α-cristobalite SiO2(101) surface with 4.9 single silanol groups per nm², surface O atom (bonded to H, and to C of the adsorbate; accepting an H bond from O, donating an H bond to O; 1.3 Å above the adsorbate-free surface's top heavy atom) beside reacted butanal (turned into C4H9O2 (with OH from the slab, on Si)), areal coverage of 0.61 per square nanometer
functional: r2SCAN+rVV10
remark: other products may be lower
interatomic distance between bonded O and H atoms: 0.97 angstrom
surface–adsorbate O–C bond length: 1.41 angstrom
donated H-bond length (H···O): 1.99 angstrom
H···acceptor distance of the hydrogen bond accepted from O: 1.94 angstrom

Ir(111)-(2×2)-O (θ = 1/4, fcc sites), surface O atom (bonded to H, and to P of the adsorbate; 1.8 Å above the adsorbate-free surface's top heavy atom) beside reacted PH3 (split into HP (on Ir and O), OH (with O from the slab, with no bond to the surface) and H (on Ir)), areal coverage of 0.98 per square nanometer
functional: r2SCAN+rVV10
remark: other products may be lower
interatomic distance between bonded O and H atoms: 0.97 angstrom
surface–adsorbate O–P bond length: 1.61 angstrom

aminated monoclinic HfO2(001), with 3.8 bridging NH2 and 3.8 bridging OH per nm², surface O atom (bonded to H and 2 Hf; donating an H bond to O; 0.9 Å below the surface's top heavy atom; one of 4 alike)
functional: r2SCAN+rVV10
remark: the surface is metastable, as it has a lower form
interatomic distance between bonded O and H atoms: 0.99 angstrom
min. O-Hf bond distance: 2.14 angstrom
longest O-Hf bond distance: 2.17 angstrom
donated H-bond length (H···O): 1.71 angstrom

hydroxyl-terminated α-Al2O3(0001) at a bridging OH coverage of 15.3 nm⁻², surface O atom (bonded to H and 2 Al, and to Hf of the adsorbate; donating 2 H bonds to O; level with the adsorbate-free surface's top heavy atom; one of 3 alike) beside intact adsorbed HfF4, areal coverage of 0.73 per square nanometer
functional: r2SCAN+rVV10
interatomic distance between bonded O and H atoms: 0.98 angstrom
min. O-Al bond distance: 1.87 angstrom
longest O-Al bond distance: 1.98 angstrom
surface–adsorbate O–Hf bond length: 2.38 angstrom
shortest donated H-bond distance d(H···O): 2.06 angstrom

Ru(0001) with 1 ML of H in fcc sites, O atom (in HO2; bonded to H and O, and to Ru of the surface) of reacted O2 (turned into HO2 (with H from the slab, on Ru)), areal coverage of 0.99 per square nanometer
functional: r2SCAN+rVV10
remark: other products may be lower
interatomic distance between bonded O and H atoms: 0.97 angstrom
oxygen–oxygen bond length: 1.49 angstrom
O(adsorbate)-Ru(surface) bond distance: 2.34 angstrom
vertical offset Δz from the highest non-H atom of the pre-adsorption surface: 2.2 angstrom

amorphous InGaZnO4 with 6.9 OH per nm², O atom (in AlClHO; bonded to H and Al, and to Zn of the surface) of the adsorbed product of the step O-AlMeCl* + H2O → O-AlCl(OH)* + CH4 (earlier: AlMe2Cl monomer binds at O-H and loses Me as CH4), coverage 0.86 per nm²
functional: r2SCAN+rVV10
remark: one small patch, and a learned potential made the glass; the surface is metastable, as it has a lower form; the product may have lower forms
interatomic distance between bonded O and H atoms: 0.96 angstrom
interatomic distance between bonded O and Al atoms: 1.79 angstrom
O(adsorbate)-Zn(surface) bond distance: 2.19 angstrom
vertical offset Δz from the highest non-H atom of the pre-adsorption surface: 0.4 angstrom

pristine β-Si3N4(0001), O atom (bonded to H and C) of intact adsorbed acetic acid, areal coverage of 0.67 per square nanometer
functional: r2SCAN+rVV10
remark: the surface is metastable, as it has a lower form; at best metastable, as a reacted form is lower
interatomic distance between bonded O and H atoms: 0.97 angstrom
interatomic distance between bonded O and C atoms: 1.38 angstrom
vertical offset Δz from the highest non-H atom of the pre-adsorption surface: 1.5 angstrom